Computed values

We ran r2SCAN+rVV10 on rescaled rev-vdW-DF2 geometries on inward diffusion of O at the Ir(100) surface (1.7 O atoms/nm², from its most stable site up to 2.15 Å deep to that 2.15 to 4.3 Å deep) (remark: not checked against measurements; the real surface reconstructs, unlike this one; the saddle leads to a state with a displaced host atom; not the effective barrier, as the route passes a lower minimum that would trap the atom) and found that its energy of the saddle point relative to the starting site, without zero-point energy is 1.84 eV.

When boron diffusion toward the stepped Ru(10-15) surface from below (boron at 1.0 atoms per nm², moving from its lowest energy minimum at depths of 2.15 to 4.3 Å to its lowest at depths up to 2.15 Å) is calculated with r2SCAN+rVV10 on rescaled rev-vdW-DF2 geometries (remark: not checked against measurements; not the effective barrier, as the route passes a lower minimum that would trap the atom), the energy of the saddle point relative to the starting site, without zero-point energy is 1.63 eV.